Compound  Space group  System  Method  Remark  Result
lone aluminum atom on a free-standing one-layer 1H-WSe2 membrane with a top-side Se vacancy dimer  -  -  HSE06+rVV10 on r2SCAN+rVV10 geometries  the same calculation in r2SCAN+rVV10 missed its lab check  E_b at the lowest-energy site, relative to the free atom (positive = bound) 3.19 eV; penetration transition-state energy vs. free atom -0.03 eV; most favorable site energy, adatom on the perfect sheet as reference -2.15 eV; saddle-point energy for permeation through the sheet, relative to an adatom on the pristine sheet 1.01 eV
one Al atom on free-standing graphene with a divacancy rebuilt as three pentagons and three heptagons  -  -  RPBE on r2SCAN+rVV10 geometries  the same calculation in r2SCAN+rVV10 missed its lab check  E_b at the lowest-energy site, relative to the free atom (positive = bound) 2.07 eV; penetration transition-state energy vs. free atom 2.38 eV; most favorable site energy, adatom on the perfect sheet as reference -1.42 eV; saddle-point energy for permeation through the sheet, relative to an adatom on the pristine sheet 3.03 eV
Cu  Fm-3m  Ru-Ru pair (Ru on Cu's site), 108-site supercell, 4.39 Å apart, on lattice sites 4.37 Å apart, sharing 2 host neighbours  PBEsol on rescaled r2SCAN geometries  the same calculation in r2SCAN missed its lab check on indium's pairs in Cu and Ag; the interaction reaches far, so further shells and periodic images may matter  binding energy (positive for attraction) -0.080 eV
one rhenium atom on an unsupported 1H-phase TaS2 monolayer with one sulfur vacancy on the upper side  -  -  rev-vdW-DF2  the same calculation in r2SCAN+rVV10 missed its lab check; a second code binds it more weakly  E_b at the lowest-energy site, relative to the free atom (positive = bound) 5.64 eV; penetration transition-state energy vs. free atom -3.36 eV